DFT results

NiIrSi$_{2}$ (Pmc2$_{1}$, #26), (010) face, 6.0 Å film by DFT (PBE) -> density of states N(E) averaged over approximately E$_{F}$ ± 0.2 eV 0.625 states/eV per atom
NbTiSi$_{2}$ (Immm, #71) by DFT (PBE) -> density of states N(E) averaged over approximately E$_{F}$ ± 0.2 eV 0.483 states/eV per atom, average Fermi velocity 5.361 10⁵ m/s
NbSSe (R3m, #160), free-standing 2D crystal, 4 layers by rev-vdW-DF2 -> density of states N(E) averaged over approximately E$_{F}$ ± 0.2 eV 0.930 states/eV per atom
CuAl, film, in (001) orientation,, about 13 Å thick (on the ordered crystal's own axes) by PBE+D3(BJ) -> density of states N(E) averaged over approximately E$_{F}$ ± 0.2 eV 0.259 states/eV per atom